Calculated properties

monoclinic HfO2 (#14), Ru-for-Hf substitution (Ru_{Hf}), net spin 2 μB at charge +2 and 3 μB at charge +1 by HISS (remark: a lower electronic state was found; such values missed their lab check) => E(q = +2, Req of q = +1) − E(q = +2, Req of q = +2) 1.06 eV, mean number of phonons emitted (Huang–Rhys factor) on relaxing in charge state +2 from the charge +1 geometry 26, effective mode energy in charge state +2, one-dimensional +2/+1 configuration coordinate 34 meV, E(q = +1, Req of q = +2) − E(q = +1, Req of q = +1) 1.66 eV, mean number of phonons emitted (Huang–Rhys factor) on relaxing in charge state +1 from the charge +2 geometry 60, effective mode energy in charge state +1, one-dimensional +2/+1 configuration coordinate 24 meV
β-Si3N4, Cr-for-Si substitution (Cr_{Si}), net spin 3 μB at charge -1 and 4 μB at charge -2 by r²SCAN (remark: such values missed their lab check) => E(q = -1, Req of q = -2) − E(q = -1, Req of q = -1) 0.71 eV, mean number of phonons emitted (Huang–Rhys factor) on relaxing in charge state -1 from the charge -2 geometry 11, effective mode energy in charge state -1, one-dimensional -1/-2 configuration coordinate 55 meV, E(q = -2, Req of q = -1) − E(q = -2, Req of q = -2) 0.67 eV, mean number of phonons emitted (Huang–Rhys factor) on relaxing in charge state -2 from the charge -1 geometry 11, effective mode energy in charge state -2, one-dimensional -1/-2 configuration coordinate 52 meV
InGaZnO4 (#10), vacancy–Hf complex (Vac_{O}–Hf_{In}), with its cations ordered, on the In site with 6 O neighbours at a mean 2.19 Å and the O site with 3 In + 1 Zn neighbours at a mean 2.12 Å, net spin 1 μB at charge +2 and 0 μB at charge +1, in a metastable form at charge +2 by HSE (remark: one charge is never the lowest (negative U); the pair isn't bound at some charges; such values missed their lab check) => E(q = +2, Req of q = +1) − E(q = +2, Req of q = +2) 1.25 eV, E(q = +1, Req of q = +2) − E(q = +1, Req of q = +1) 0.99 eV
wurtzite GaN (#186), vacancy–Mn complex (Vac_{Ga}–Mn_{Ga}), net spin 2 μB at charge -1 and 3 μB at charge -2 by HSE (remark: the spin is unsure; may be a broken-symmetry spin state; such values missed their lab check) => E(q = -1, Req of q = -2) − E(q = -1, Req of q = -1) 0.54 eV, mean number of phonons emitted (Huang–Rhys factor) on relaxing in charge state -1 from the charge -2 geometry 13, effective mode energy in charge state -1, one-dimensional -1/-2 configuration coordinate 36 meV, E(q = -2, Req of q = -1) − E(q = -2, Req of q = -2) 0.65 eV, mean number of phonons emitted (Huang–Rhys factor) on relaxing in charge state -2 from the charge -1 geometry 14, effective mode energy in charge state -2, one-dimensional -1/-2 configuration coordinate 39 meV
alpha-quartz SiO2 (P3221), interstitial Na, net spin 0 μB at charge +1 and 1 μB at charge 0 by DD-r²SCAN (remark: one charge is never the lowest (negative U); from an extrapolated curve; such values missed their lab check) => E(q = 0, Req of q = +1) − E(q = 0, Req of q = 0) 3.55 eV
4H-SiC (#186), H–Be complex (H_{i}–Be_{Si}), on the quasi-cubic site of Si, net spin 1 μB at charge 0 and 0 μB at charge -1, in a metastable form at charge -1 by HISS (remark: from an extrapolated curve; such values missed their lab check) => E(q = 0, Req of q = -1) − E(q = 0, Req of q = 0) 0.49 eV, mean number of phonons emitted (Huang–Rhys factor) on relaxing in charge state 0 from the charge -1 geometry 8.4
α-Al2O3 (R-3c), interstitial Co, net spin 0 μB at charge +3 and 1 μB at charge +2, in a metastable form at charge +2 by r²SCAN (remark: such values missed their lab check) => E(q = +3, Req of q = +2) − E(q = +3, Req of q = +3) 1.40 eV, mean number of phonons emitted (Huang–Rhys factor) on relaxing in charge state +3 from the charge +2 geometry 18, effective mode energy in charge state +3, one-dimensional +3/+2 configuration coordinate 72 meV, E(q = +2, Req of q = +3) − E(q = +2, Req of q = +2) 1.49 eV, mean number of phonons emitted (Huang–Rhys factor) on relaxing in charge state +2 from the charge +3 geometry 19, effective mode energy in charge state +2, one-dimensional +3/+2 configuration coordinate 71 meV
diamond-cubic Ge (Fd-3m), Ti on Ge's site, net spin 0 μB at charge 0 and 1 μB at charge -1 by HSE (remark: such values missed their lab check) => E(q = 0, Req of q = -1) − E(q = 0, Req of q = 0) 0.03 eV, mean number of phonons emitted (Huang–Rhys factor) on relaxing in charge state 0 from the charge -1 geometry 2.2, effective mode energy in charge state 0, one-dimensional 0/-1 configuration coordinate 15 meV, E(q = -1, Req of q = 0) − E(q = -1, Req of q = -1) 0.03 eV, mean number of phonons emitted (Huang–Rhys factor) on relaxing in charge state -1 from the charge 0 geometry 2.1, effective mode energy in charge state -1, one-dimensional 0/-1 configuration coordinate 15 meV
c-Si, O–vacancy complex (O_{i}–Vac_{Si}), net spin 0 μB at charge 0 and 1 μB at charge -1 by r²SCAN (remark: such values missed their lab check) => E(q = 0, Req of q = -1) − E(q = 0, Req of q = 0) 0.10 eV, mean number of phonons emitted (Huang–Rhys factor) on relaxing in charge state 0 from the charge -1 geometry 6.2, effective mode energy in charge state 0, one-dimensional 0/-1 configuration coordinate 17 meV, E(q = -1, Req of q = 0) − E(q = -1, Req of q = -1) 0.11 eV, mean number of phonons emitted (Huang–Rhys factor) on relaxing in charge state -1 from the charge 0 geometry 6.3, effective mode energy in charge state -1, one-dimensional 0/-1 configuration coordinate 18 meV
β-Ga2O3 (C2/m), As on O's site, on the O site with 4 Ga neighbours at a mean 2.01 Å, net spin 0 μB at charge +3 and 1 μB at charge +2, in a metastable form at charge +2 by r²SCAN (remark: it has rearranged away from the named sites; one charge is never the lowest (negative U); such values missed their lab check) => E(q = +3, Req of q = +2) − E(q = +3, Req of q = +3) 1.72 eV, mean number of phonons emitted (Huang–Rhys factor) on relaxing in charge state +3 from the charge +2 geometry 49, effective mode energy in charge state +3, one-dimensional +3/+2 configuration coordinate 31 meV, effective mode energy in charge state +2, one-dimensional +3/+2 configuration coordinate 31 meV